Simulation summary

Ru3NiGeSi3 in Pm, no. 6; revTPSS; N(E) within ~0.2 eV of EF: 0.403 states/eV per atom
Ba2TiTaO6 in P4/mmm, no. 123, -1.5% biaxial strain in the (001) plane; GGA-PBE; N(E) within ~0.2 eV of EF: 0.230 states/eV per atom; E(ε) − E(0): 7.364 meV/atom; avg. in-plane stress (+ = tension): -5.717 GPa
RuCu2Al6 in I4/mmm, no. 139, +3% biaxial strain in the (001) plane; PBE+D2; N(E) within ~0.2 eV of EF: 0.439 states/eV per atom
ilmenite TiFeO3 in R-3; GGA-PBEsol; N(E) within ~0.2 eV of EF: 0.442 states/eV per atom; spin polarization near EF: -100 %; maximum site-projected spin moment: 3.568 μB; vs lab value: ordered moment 4 μB (ilmenite, for Fe)
IrCo5 in Cmmm, no. 65, -2% uniaxial strain along [100]; GGA-PBEsol; N(E) within ~0.2 eV of EF: 1.428 states/eV per atom; spin polarization near EF: -28.13 %; maximum site-projected spin moment: 1.530 μB; E(ε) − E(0): 2.630 meV/atom; uniaxial stress σ (positive in tension): -3.823 GPa
Al3V2As3 in R32, no. 155, spins ferromagnetic; MS2; N(E) within ~0.2 eV of EF: 0.548 states/eV per atom; spin polarization near EF: -6.36 %; maximum site-projected spin moment: 1.424 μB
NbS2, sheet, +1.5% biaxial strain in its plane; GGA-PBEsol; N(E) within ~0.2 eV of EF: 0.616 states/eV per atom; E(ε) − E(0): 4.624 meV/atom; mean in-plane 2D stress (positive = tensile): 1.678 N/m
BaScInSi2 in Cmmm, no. 65, +2.4% biaxial strain in the (001) plane; r²SCAN; N(E) within ~0.2 eV of EF: 0.414 states/eV per atom
PbZrS3 in R3m, no. 160; rev-vdW-DF2 (remark: doubtful); N(E) within ~0.2 eV of EF: 0.109 states/eV per atom
TlAl2CSb in P4mm, no. 99; rev-vdW-DF2; N(E) within ~0.2 eV of EF: 0.421 states/eV per atom
Sr4AuInN2 in Amm2, no. 38, +2.4% uniaxial strain along [100]; GGA-PBE; N(E) within ~0.2 eV of EF: 0.264 states/eV per atom; E(ε) − E(0): 3.100 meV/atom; uniaxial stress σ (positive in tension): 1.677 GPa
TiSe2 (titanium(IV) selenide) in P6_3/mmc, no. 194, at 2 GPa; PBE+D3(BJ) (remark: doubtful); N(E) within ~0.2 eV of EF: 0.317 states/eV per atom